With DD-PBE0 on HSE06 geometries, we obtain for O on N's site next to Ti on Al's site in wurtzite AlN [P63mc] (charge -1, spin 3/2, about C1 symmetry, nucleus: Al with 3 N at 1.90 to 1.95 Å and 1 O at 1.91 Å, 2.85 Å from the atom with the most spin) a ²⁷Al nuclear quadrupole coupling constant (NQCC) of 6.07 MHz and a site spin magnetisation (Voronoi-cell integration) of 0.211 electrons.
With HSE06 hybrid DFT, we obtain for an Al–Cl defect pair (AlZr–ClO) in monoclinic zirconia (charge +1, spin 1/2, on the O site with 3 Zr at a mean 2.09 Å, about C1 symmetry, nucleus: Al with 5 O at 1.81 to 2.04 Å and 1 Cl at 2.31 Å, part of the defect, 3.16 Å from the atom with the most spin) (remark: this charge is never the stable one) a ²⁷Al nuclear quadrupole coupling constant (NQCC) of -4.15 MHz, an asymmetry parameter η of 0.82 and a site spin magnetisation (Voronoi-cell integration) of -0.001 electrons.
With HSE06 hybrid DFT, we obtain for a Mg–Si defect pair (MgAl–SiAl) in θ-alumina (charge -1, spin 1/2, on the Al site with 4 O at a mean 1.77 Å and the Al site with 6 O at a mean 1.93 Å, about C1 symmetry, nucleus: Al with 6 O at 1.82 to 2.05 Å, 3.31 Å from the atom with the most spin) (remark: this charge is never the stable one) a ²⁷Al nuclear quadrupole coupling constant (NQCC) of 2.50 MHz, an asymmetry parameter η of 0.72, a site spin magnetisation (Voronoi-cell integration) of 0.017 electrons, a spin-up minus spin-down s occupation in the atom's PAW sphere of 0.008 electrons, a Np↑ − Np↓ in the atom's PAW sphere of 0.008 electrons and a d-orbital spin population in the atom's PAW sphere of 0.003 electrons.
Calculations on a substitutional Al impurity at the Y site (AlY) in cubic yttrium oxide [Ia3̄] (charge +1, spin 1/2, on the Y site with 6 O at a mean 2.28 Å, about C1 symmetry, nucleus: Al with 4 O at 1.82 to 1.88 Å, part of the defect, 2.89 Å from the atom with the most spin) with DD-PBE0 on HSE06 geometries yield a ²⁷Al nuclear quadrupole coupling constant (NQCC) of 3.63 MHz and a site spin magnetisation (Voronoi-cell integration) of -0.006 electrons.
With HSE06 hybrid DFT, we obtain for an Al–Al defect pair (AlSi–AlSi) in sinoite (disilicon dinitride oxide) (charge 0, spin 1, about C1 symmetry, nucleus: Al with 1 O at 1.68 Å and 3 N at 1.79 to 1.89 Å, part of the defect, 1.86 Å from the atom with the most spin) a ²⁷Al nuclear quadrupole coupling constant (NQCC) of -9.48 MHz, an asymmetry parameter η of 0.74, a site spin magnetisation (Voronoi-cell integration) of -0.003 electrons, a spin-up minus spin-down s occupation in the atom's PAW sphere of -0.006 electrons, a Np↑ − Np↓ in the atom's PAW sphere of -0.011 electrons and a d-orbital spin population in the atom's PAW sphere of 0.004 electrons.
Calculations on an Al–Zn defect pair (AlSn–ZnSn) in rutile tin dioxide [P4₂/mnm] (charge -2, spin 1/2, about Cs symmetry, nucleus: Al with 6 O at 1.88 to 2.01 Å, part of the defect, 2.01 Å from the atom with the most spin) with HSE06 hybrid DFT yield a ²⁷Al nuclear quadrupole coupling constant (NQCC) of -2.32 MHz, an asymmetry parameter η of 0.84, a site spin magnetisation (Voronoi-cell integration) of -0.007 electrons, a spin-up minus spin-down s occupation in the atom's PAW sphere of -0.002 electrons, a Np↑ − Np↓ in the atom's PAW sphere of -0.004 electrons and a d-orbital spin population in the atom's PAW sphere of -0.002 electrons.